DFT results

We ran r2SCAN+rVV10//rev-vdW-DF2 on SiH₃Cl adsorbed on the Si-terminated (101̄2) face of NbSi₂ after preadsorption of 3.9 N(CH₃)₂ species per nm² (simulation cell of 1.53 nm² in the surface plane) (remark: the same calculation in rev-vdW-DF2 missed its lab check on clean surfaces; an adsorbed state may be short-lived) and found that its adsorption energy (negative if bound) is -0.34 eV.